Computed values

formula	symmetry	method	lowest optical phonon frequency at Γ (imaginary shown as negative) [1/cm]
Rb2NaLiZn2Se4	C222, no. 21	PBEsol	51.79